1. NiSi₂ (Fm-3m), interstitial oxygen diffusion: RPBE on rescaled r2SCAN geometries (remark: not checked against measurements) migration barrier for diffusion in three dimensions (without zero-point energy) 0.86 eV, migration barrier for diffusion in three dimensions (with zero-point energy from r2SCAN) 0.82 eV
2. Au (Fm-3m), interstitial carbon diffusion: PBEsol on rescaled r2SCAN geometries (remark: the same calculation in r2SCAN missed its lab check on diffusivities) migration barrier for diffusion in three dimensions (without zero-point energy) 0.59 eV, migration barrier for diffusion in three dimensions (with zero-point energy from r2SCAN) 0.55 eV
3. Ti2CN (I41/amd), F migration by the interstitial mechanism, at rest F takes a site of N and pushes that atom out: RPBE on rescaled r2SCAN geometries (remark: not checked against measurements; the lowest interstitial has a host atom off its site, which may take a high barrier to reach; in the undisturbed crystal it would dissolve less, bind to vacancies much more strongly and perhaps move faster; reaching this path from the most stable site may cost more) migration barrier for diffusion in three dimensions (without zero-point energy) 2.34 eV, migration barrier for diffusion in three dimensions (with zero-point energy from r2SCAN) 2.34 eV
4. TiSi2 (Cmcm), Br migration by the interstitial mechanism, at rest Br takes a site of Si and pushes that atom out: RPBE on rescaled r2SCAN geometries (remark: not checked against measurements; the lowest interstitial has a host atom off its site, which may take a high barrier to reach; the small cell strains the saddle, raising its energy; the barrier for three-dimensional diffusion is at rougher settings; one hop wasn't confirmed by a DFT saddle, so a barrier may be higher; a lower path may have been missed; reaching this path from the most stable site may cost more) migration barrier for diffusion in three dimensions (without zero-point energy) 1.86 eV, migration barrier for diffusion in three dimensions (with zero-point energy from r2SCAN) 1.87 eV
5. IrSi (Pnma), interstitial argon diffusion, the diffusing argon pushes a host silicon atom off its site and takes its place along the way: r2SCAN+rVV10 on rescaled r2SCAN geometries (remark: not checked against measurements; the small cell strains the interstitial, raising its energy; the small cell strains the saddle, raising its energy; a lower path may have been missed) migration barrier for diffusion in three dimensions (without zero-point energy) 3.28 eV, migration barrier for diffusion in three dimensions (with zero-point energy from r2SCAN) 3.27 eV
6. NbAl₃ (I4/mmm), interstitial nitrogen diffusion: r2SCAN+rVV10 on rescaled r2SCAN geometries (remark: not checked against measurements) migration barrier for diffusion in three dimensions (without zero-point energy) 1.42 eV, migration barrier for diffusion in three dimensions (with zero-point energy from r2SCAN) 1.40 eV
7. Ta (Im-3m), interstitial sulfur diffusion: PBEsol on rescaled r2SCAN geometries (remark: not checked against measurements) migration barrier for diffusion in three dimensions (without zero-point energy) 1.21 eV, migration barrier for diffusion in three dimensions (with zero-point energy from r2SCAN) 1.19 eV
8. TaN (P-6m2), interstitial sulfur diffusion, in its equilibrium configuration S kicks out a host N atom and occupies its site: PBEsol on rescaled r2SCAN geometries (remark: not checked against measurements; the small cell strains the interstitial, raising its energy; the small cell strains the saddle, raising its energy; a lower path may have been missed) migration barrier for diffusion in three dimensions (without zero-point energy) 6.07 eV, migration barrier for diffusion in three dimensions (with zero-point energy from r2SCAN) 6.07 eV
9. VC (Fm-3m), interstitial oxygen diffusion, in its equilibrium configuration O kicks out a host C atom and occupies its site: RPBE on rescaled r2SCAN geometries (remark: not checked against measurements; run without spin, though r2SCAN would give the crystal moments; a lower path may have been missed) migration barrier for diffusion in three dimensions (without zero-point energy) 3.52 eV, migration barrier for diffusion in three dimensions (with zero-point energy from r2SCAN) 3.53 eV
10. Ta5N6 (P63/mcm), H migration by the interstitial mechanism: r2SCAN+rVV10 on rescaled r2SCAN geometries (remark: not checked against measurements; the real crystal is probably full of vacancies, unlike this ideal one) migration barrier for diffusion in three dimensions (without zero-point energy) 2.88 eV, migration barrier for diffusion in three dimensions (with zero-point energy from r2SCAN) 2.84 eV
11. Ni₂Al₃ (P-3m1), interstitial nitrogen diffusion: PBEsol on rescaled r2SCAN geometries (remark: not checked against measurements; the lowest interstitial has a host atom off its site, which may take a high barrier to reach; in the undisturbed crystal it would dissolve less, bind to vacancies more strongly and perhaps move faster; one hop wasn't confirmed by a DFT saddle, so a barrier may be higher; reaching this path from the most stable site may cost more) migration barrier for diffusion in three dimensions (without zero-point energy) 1.88 eV, migration barrier for diffusion in three dimensions (with zero-point energy from r2SCAN) 1.87 eV
12. ZrSi₂ (Cmcm), interstitial chlorine diffusion, in its equilibrium configuration Cl kicks out a host Si atom and occupies its site: PBEsol on rescaled r2SCAN geometries (remark: not checked against measurements; reaching this path from the most stable site may cost more) migration barrier for diffusion in three dimensions (without zero-point energy) 2.32 eV, migration barrier for diffusion in three dimensions (with zero-point energy from r2SCAN) 2.33 eV
13. Mo₂C (Pbcn), interstitial oxygen diffusion: RPBE on rescaled r2SCAN geometries (remark: not checked against measurements; the lowest interstitial has a host atom off its site, which may take a high barrier to reach; in the undisturbed crystal it would dissolve less, bind to vacancies more strongly and perhaps move faster; reaching this path from the most stable site may cost more) migration barrier for diffusion in three dimensions (without zero-point energy) 1.94 eV, migration barrier for diffusion in three dimensions (with zero-point energy from r2SCAN) 1.91 eV
14. CoSi2 (Fm-3m), Ar migration by the interstitial mechanism, at rest Ar takes a site of Co and pushes that atom out: r2SCAN+rVV10 on rescaled r2SCAN geometries (remark: not checked against measurements; the small cell strains the saddle, raising its energy; an unconverged hop may be higher; a lower path may have been missed) migration barrier for diffusion in three dimensions (without zero-point energy) 3.10 eV, migration barrier for diffusion in three dimensions (with zero-point energy from r2SCAN) 3.09 eV
15. HfB₂ (P6/mmm), interstitial oxygen diffusion: r2SCAN+rVV10 on rescaled r2SCAN geometries (remark: not checked against measurements) migration barrier for diffusion in three dimensions (without zero-point energy) 1.05 eV, migration barrier for diffusion in three dimensions (with zero-point energy from r2SCAN) 1.01 eV
16. Hf (P6₃/mmc), interstitial fluorine diffusion: RPBE on rescaled r2SCAN geometries (remark: not checked against measurements) migration barrier for diffusion in three dimensions (without zero-point energy) 1.21 eV, migration barrier for diffusion in three dimensions (with zero-point energy from r2SCAN) 1.21 eV
17. MoSi₂ (I4/mmm), interstitial hydrogen diffusion: PBEsol on rescaled r2SCAN geometries (remark: not checked against measurements) migration barrier for diffusion in three dimensions (without zero-point energy) 0.83 eV, migration barrier for diffusion in three dimensions (with zero-point energy from r2SCAN) 0.79 eV